Calculated properties

formula	space group	system	method	remark	result	expt.
lithium gallium sulfide	I$\bar{4}$2d, tetragonal	-	PET-OMat-S+D3(BJ) (machine-learned potential)	-	lowest optical phonon at the zone centre (negative if imaginary) 114.5 cm⁻¹	-
beta-InSe	P63/mmc	+2% biaxial strain in the (0001) plane, other dimensions held	rev-vdW-DF2	-	energy relative to the unstrained cell 5.509 meV/atom; mean in-plane stress, positive in tension 1.403 GPa	-
CrV$_4$Te$_4$	I4/m, tetragonal	-	PET-OMat-S (machine-learned potential)	-	energy of formation -0.27 eV per atom	-
rock-salt YSe	Fm-3m	-	WC	-	theoretical band gap 0.00 eV	band gap 0 eV (a metal, no gap)
Be3Zn3S4Te2	P3m1	-	r2SCAN	-	energy of formation -0.81 eV per atom	-
Ta2TiSi3C6	P3m1	+3% biaxial strain in the (11-20) plane	HSEsol	doubtful: the average over energy may be far from the value at the Fermi level itself, and can even change the other way	density of states within about 0.4 eV of the Fermi level 0.245 states/eV per atom	-
TaGe2	P6222	-	r2SCAN+rVV10	-	density of states within about 0.2 eV of the Fermi level 0.341 states/eV per atom	-
SnSi$_4$O$_9$	C2, monoclinic	-	PET-OMAD-S (machine-learned potential)	-	volume 11.1 Å³ per atom	-
Ag$_2$S$_3$	R$\bar{3}$m, rhombohedral	P = 2.5 GPa	SOGGA	-	density of states within about 0.2 eV of the Fermi level 0.442 states/eV per atom	-
Al$_3$Sc$_2$YN$_6$	Cm, monoclinic	-	PBEsol	-	volume 10.5 Å³ per atom	-
FeZrSi	P4/nmm, tetragonal	at the lattice parameters of LuFeSi	optB88-vdW	-	density of states within about 0.2 eV of the Fermi level 0.427 states/eV per atom	-
GaZnV	P6$_3$/mmc, hexagonal	P = 1.5 GPa	SevenNet-0 (machine-learned potential)	doubtful: it relaxed to a cell whose proportions differ from the given one's by over 8%	volume 13.9 Å³ per atom	-
AlCu$_4$Sc$_5$	P4/mmm, tetragonal	+3% [100] uniaxial strain	r2SCAN	-	volume 17.6 Å³ per atom	-
Mo$_2$WS$_2$Se$_2$Te$_2$	P3m1, trigonal	P3m1-ordered, unlike-pair fraction 8%	r2SCAN+rVV10	-	energy of formation -0.62 eV per atom	-
Si$_2$C$_3$	C2/m, monoclinic	+2% [100] uniaxial strain, lateral dimensions fixed	GLLB-SC	-	mean electron mass 0.60 electron masses	-
Sn$_2$Ta	P6$_4$22, hexagonal	-	HSE06	-	energy of formation 0.06 eV per atom	-